Computed values

pristine (001) facet of C54-type TiSi<sub>2</sub>, surface Si atom (bonded to 2 Si and 3 Ti, and to Pt of the adsorbate; 0.2 Å above the adsorbate-free surface's top heavy atom; one of 2 alike) beside intact adsorbed Pt(MeCp)Me3, surface coverage 0.64 nm⁻² | r2SCAN ΔSCF on r2SCAN+rVV10 geometries (remark: its lab check passed, but had no case like this; the thin slab distorts; the surface is metastable, as it has a lower form; partly dissociated, with a bond stretched by over 18%; at best metastable, as a reacted form is lower) | core-level Si 2p3/2 binding energy (from the Fermi level, calibrated to one measured line) 99.21 eV | core-level Si 2p3/2 binding-energy shift (relative to the substrate's own line) 0.23 eV | initial-state part of the Si 2p3/2 shift (relative to the substrate's own line) 0.26 eV | final-state (screening) part of the Si 2p3/2 shift (relative to the substrate's own line) -0.03 eV
wurtzite ZnO (space group P63mc), Y on Zn's site, charge +1 | DFT-PBEsol | distance from Y to O (the 3 nearest O) 2.12 Å | stretching force constant between Y and O (the 3 nearest O) 10.5 eV/Å² | distance from Y to O (the 4th nearest O) 2.14 Å | stretching force constant between Y and O (the 4th nearest O) 9.0 eV/Å²
Si(nPr)(OMe)3 adsorbed on amorphous SiO2 with 4.1 F per nm², molecular adsorbate, areal density 0.69 nm⁻² | r2SCAN+rVV10 (remark: not checked against measurements; one small patch, and a learned potential made the glass; the surface is metastable, as it has a lower form) | adsorption energy (negative if bound) -0.85 eV
2H-phase WSe<sub>2</sub> (P63/mmc) with 2.08% As-for-Se substitution (dopant concentration 6.7×10²⁰ cm⁻³), layered bulk, neutral dopants in a periodic supercell, undoped r2SCAN+rVV10 lattice parameters, without SOC | TASK on r2SCAN+rVV10 geometries (remark: not checked against measurements) | number of free holes per dopant 1
IGZO (space group P2/m), zinc–oxygen divacancy (V<sub>Zn</sub>–V<sub>O</sub>), Ga and Zn ordered in rows, charge +1, spin 1/2, on the O site with 2 Ga and 2 Zn at a mean 1.99 Å, about C1 symmetry, nucleus: Zn with 4 O at 1.96 to 2.03 Å, 4.41 Å from the atom with the most spin | DFT-HSE06 (remark: the isotropic part lacks core polarization) | isotropic ⁶⁷Zn hyperfine coupling a -2.82 MHz | axial ⁶⁷Zn hyperfine coupling b (A∥ = a + 2b) 0.38 MHz
Σ5 (670)_1/(9-20)_2 ATGB (rotation axis [001]) in FCC Al | DFT-r2SCAN | radius of the largest interstitial hole, to the nearest nucleus 2.32 Å
bare TiN(100), reaction Ru(PhEt)(Et-chd) → Ru(PhEt)* + Et-chd* (Ru(PhEt)(Et-chd) = (1-ethyl-1,4-cyclohexadiene)(ethylbenzene)ruthenium) at a full inhibitor layer of aniline (bound by aniline → C6H6N* + ½ H2; 4.5 per nm²), less one molecule per cell,, 1.78 nm² cell | r2SCAN+rVV10 (remark: not checked against measurements; its electronic state is in doubt) | reaction energy (from the separated reactants to the adsorbed products) -0.92 eV
zinc-blende ZnSe (space group F-43m), W on Zn's site | DFT-HSE06 | emission width at 300 K (electron capture at charge +2) 0.34 eV
tantalum disilicide (space group P6<sub>2</sub>22), O atoms randomly occupying interstitial sites, 5.8 for every 100 atomic sites of the perfect crystal | LDA on PBEsol geometries (remark: the interstitials may not be on their most stable site) | density of states at the Fermi level 0.33 states/(eV atom)
interstitial O near the interface of amorphous HfO2 on amorphous InGaZnO4, 0.5 Å into the amorphous HfO2 from interface 1, bonded to 1 Hf + 1 O + 1 Zn at charge 0, bonded to 1 Hf + 1 In + 1 Zn at charge -2 | HISS (remark: one site in one model; a metastable level in HSE06; its depth differs with its charge; the same calculation in HSE06 missed its lab check) | transition level above valence band of amorphous InGaZnO4 (0/-1) 3.09 eV
gaseous B(OH)2 | ωB97M-V//PBE0-D3(BJ) | ground-state spin multiplicity 2
an isolated pair of neutral Al and Sr atoms, lowest electronic state found, spin-unrestricted | scalar-relativistic ωB97M-V (remark: unlike r2SCAN's) | net number of unpaired spins (0.35 Å apart) 1 | net number of unpaired spins (0.8 Å apart) 1 | net number of unpaired spins (2.8 Å apart) 1
Ru on Rh(110) in pseudomorphic registry | RPBE (remark: the same calculation in r2SCAN+rVV10 missed its lab check on wetting) | energy per atom to add monolayer 1 from the unstrained bulk metal (negative if it wets) 0.44 eV | energy per atom to add monolayer 2 from the unstrained bulk metal 0.04 eV | energy per atom to add monolayer 3 from the unstrained bulk metal 0.09 eV | change in surface energy from the first monolayer, against the bulk metal 0.67 J/m² | binding energy per atom of the first monolayer against free atoms (positive if bound) 5.54 eV | energy per atom to bury the first monolayer under the substrate's top layer -0.35 eV
clean Ru(0001), reaction [C6H6N]* + Ru(C6H6)(chd) → [C6H6N]Ru(C6H6)* + chd (Ru(C6H6)(chd) = (benzene)(1,3-cyclohexadiene)ruthenium) at a full inhibitor layer of aniline (bound by aniline → C6H6N* + ½ H2; 1.9 per nm²), 1.57 nm² supercell | rev-vdW-DF2//r2SCAN+rVV10 (remark: not checked against measurements; from a constrained structure, not a true saddle; the true top may be higher) | transition-state energy (relative to the separated reactants) 0.71 eV | activation barrier (from the adsorbed state) 1.58 eV
reaction Ni(Cp)* → Ni* + (Cp)* on Al/Ni-terminated NiAl(110) | harmonic transition-state theory on r2SCAN+rVV10//rev-vdW-DF2 (remark: the same calculation in rev-vdW-DF2 missed its lab check on barriers) | log10 of the forward rate constant in s⁻¹ (200 °C) -7.4 | log10 of the forward rate constant in s⁻¹ (300 °C) -3.9 | log10 of the forward rate constant in s⁻¹ (400 °C) -1.4 | log10 of the backward rate constant in s⁻¹ (300 °C, per site at unit coverages) 9.2
HZO (space group Pc), Ti at the Hf position, polar orthorhombic phase, Hf and Zr in alternate (001) planes, charge +2, spin 1, about C1 symmetry, nucleus: Hf with 7 O at 2.11 to 2.22 Å, 3.28 Å from the atom with the most spin | DFT-HSE06 (remark: a lower, rearranged state exists) | net spin on the atom (in its Voronoi cell) -0.008 electrons | net p spin on the atom (in its PAW sphere) -0.001 electrons | net d spin on the atom (in its PAW sphere) -0.008 electrons
amorphous In-Ga mixed oxide with a molar In-to-Ga ratio of 1:5, O atom (bonded to 3 Ga; 2.67 Å from the defect) at an O vacancy holding one H (charge +1; as H on metal; the missing O was bonded to 3 Ga; nearest metals Ga at 2.0 Å, Ga at 2.2 Å, Ga at 2.7 Å, Ga at 3.0 Å and Ga at 3.3 Å) | LAK on r2SCAN geometries (remark: such values missed their lab check; a learned potential made the glass; includes a lasting rearrangement of the glass) | quadrupole coupling C_Q of ¹⁷O 4.65 MHz
WSi2 (space group I4/mmm), (112) surface, outer planes as cut: Si/W/Si/Si at depths of 0.0/0.7/1.3/2.0 Å, axes: 3.2 × 3.2 × 7.9 Å | r2SCAN+rVV10//rev-vdW-DF2 (remark: not checked against measurements) | surface energy 2.84 J/m2
isolated Sb atom on a suspended pristine 1H-WS<sub>2</sub> monolayer | RPBE on r2SCAN+rVV10 geometries (remark: the same calculation in r2SCAN+rVV10 missed its lab check) | binding energy (at its deepest site, against the free atom, positive if bound) -0.09 eV | energy relative to the free atom (at the transition state for passing through) 8.57 eV
gas-phase reaction ReBr → Re + Br | a collision-limit estimate on CCSD(T)//PBE0-D3(BJ) (remark: not checked against measurements; a ground state's spin is unsure) | log10 of an upper bound on the high-pressure rate constant in s⁻¹ (200 °C) -11.0 | log10 of an upper bound on the high-pressure rate constant in s⁻¹ (300 °C) -6.6 | log10 of an upper bound on the high-pressure rate constant in s⁻¹ (400 °C) -3.5
bare Si(100), with buckled dimers (p(2×2)), one impact of a neutral 25 eV Ar atom, incident along the normal, aimed at a point 0.1 Å from the middle of the widest gap between the top atoms, on a line that passes 2.00 Å from Si 1.4 Å below the top and 0.10 Å from Si 2.7 Å below the top, slab at 0 K, depths below the host's highest atom, negative above it | r2SCAN molecular dynamics (remark: one trajectory, not a mean) | kinetic energy of the projectile (at 1.2 fs) 25.03 eV | kinetic energy of the projectile (at 7.1 fs) 24.98 eV | kinetic energy of the projectile (at 13 fs) 24.68 eV | kinetic energy of the projectile (at 19 fs) 23.51 eV | kinetic energy of the projectile (at 25.3 fs) 19.93 eV | kinetic energy of the projectile (at 32.4 fs) 12.51 eV
OH-containing amorphous SiO<sub>2</sub> (OH/Si molar ratio 1/6, cell composition Si<sub>36</sub>O<sub>75</sub>H<sub>6</sub>), one Ne atom, at the saddle point of the hop through one cell's limiting aperture, a ring window of 7 Si and 7 O atoms, centered 2.15 Å from the closest atom of the undeformed glass, nearest contact Ne–O 2.52 Å | r2SCAN+rVV10 (remark: the glass is a bond-switching model) | Bader charge of Ne -0.02 e | largest displacement of an atom of the glass 0.38 Å | strain energy of the glass 0.12 eV
GaAs (space group F-43m), C on Ga's site at the perfect screw dislocation, Burgers vector 1/2⟨110⟩, line along ⟨110⟩, core structure: glide set, reconstructed with a double period, one defect per 16.0 Å of line | HSE06 on r2SCAN geometries (remark: the same calculation in r2SCAN missed its lab check in Si) | binding energy to the dislocation (positive if they attract, charge +1) 1.08 eV | binding energy to the dislocation (positive if they attract, charge -1) 2.06 eV
amorphous SiO<sub>2</sub> (densified) containing one interstitial Cu atom, for q = 0, averaged over cells with only the lowest-energy site of each counted | HSE06 on r2SCAN geometries (remark: not checked against measurements; the glass is a bond-switching model) | solution energy (against a free Cu atom) 0.16 eV
F_O defect in a-In-Ga-Zn-O with a cation ratio of In:Ga:Zn = 2:1:1, O site originally coordinated by Ga (1.84 Å), Zn (1.86 Å) and In (2.14 Å), E<sub>F</sub> at the CBM, referenced to ½F<sub>2</sub> and ½O<sub>2</sub> | DFT-HSE06 (remark: a learned potential made the glass; not checked against measurements; one site in one model; in a larger cell the conduction band may take its electrons; includes a lasting rearrangement of the glass) | formation energy (charge -1) 0.66 eV
monoclinic zirconia (space group P2<sub>1</sub>/c), vacancy-C pair (V<sub>O</sub>–C<sub>O</sub>), charge +1, spin 1/2, on the O site with 4 Zr at a mean 2.21 Å and the O site with 3 Zr at a mean 2.09 Å, about C1 symmetry, nucleus: Zr with 5 O at 2.05 to 2.18 Å and 1 C at 2.18 Å, 2.18 Å from the atom with the most spin | DD-PBE0 on HSE06 geometries (remark: this charge is never the stable one; the isotropic part is numerically unsure by about 3 MHz; the isotropic part lacks core polarization) | isotropic ⁹¹Zr hyperfine coupling a -15.2 MHz
the gas-phase reaction SiMe3(hmds) → SiMe3 + hmds, hmds: bis(trimethylsilyl)amido | a collision-limit estimate on ωB97M(2)//PBE0-D3(BJ) (remark: not checked against measurements) | log10 of an upper bound on the high-pressure rate constant in s⁻¹ (200 °C) -29.0 | log10 of an upper bound on the high-pressure rate constant in s⁻¹ (300 °C) -20.1 | log10 of an upper bound on the high-pressure rate constant in s⁻¹ (400 °C) -13.9
titanium carbide (space group Fm-3m), cleavage along the (100) plane, cleaved between atomic layers 2.16 Å apart, each surface terminated by both Ti and C | DFT-r2SCAN | rigid separation energy (at a rigid opening of 0.15 Å) 0.177 J/m² | rigid separation energy (at a rigid opening of 0.3 Å) 0.567 J/m² | rigid separation energy (at a rigid opening of 0.45 Å) 1.033 J/m² | rigid separation energy (at a rigid opening of 0.6 Å) 1.499 J/m² | rigid separation energy (at a rigid opening of 0.8 Å) 2.053 J/m² | rigid separation energy (at a rigid opening of 1.05 Å) 2.599 J/m²
uncovered monoclinic HfO<sub>2</sub> (001), etch step CH3Cl(g) → CH3 (on 1 O) + Cl (on 2 Hf) (CH3Cl breaking its C-Cl bond), 1.06 nm² surface cell | r2SCAN+rVV10 (remark: the surface is metastable, as it has a lower form) | Bader charge of the reacting Hf atom at the transition state 2.67 e | Bader charge of the reacting O atom at the transition state -1.23 e | Bader charge of the reacting C atom at the transition state 0.09 e | Bader charge of the reacting Cl atom at the transition state -0.55 e
rutile TiO<sub>2</sub>, (100) film strained 25% of the way to the lattice of WO2, space group Pnnm, the ideal rutile cell's axes | DFT (LDA) (remark: the same calculation in PBEsol on the r2SCAN+rVV10 structure missed its lab check) | optical permittivity along a 7.25 | optical permittivity along b 7.39 | optical permittivity along c 8.87
wurtzite-phase AlN (0001) layer between two grounded Ti-terminated TiN (111) contacts, film: 12 cation layers, single domain, electrodes: cubic (B1) TiN strained to film, interfaces: abrupt | TASK on r2SCAN+rVV10 geometries (remark: the same calculation in r2SCAN+rVV10 missed its lab check; sensitive to spin; includes any change in the interface's bonding) | change in the electron barrier on polarization switching (pointing away from the electrode minus toward it) -0.53 eV
bond scission of adsorbed SiICH<sub>3</sub> that gives CH<sub>3</sub>* and SiI* on the Si-terminated (10-12) surface of NbSi<sub>2</sub> | harmonic transition-state theory on r2SCAN+rVV10//rev-vdW-DF2 (remark: the same calculation in rev-vdW-DF2 missed its lab check on barriers; a pose with a barely broken bond is lower; the surface itself rearranges) | log10 of the backward rate constant in s⁻¹ (300 °C, per site at unit coverages) -1.7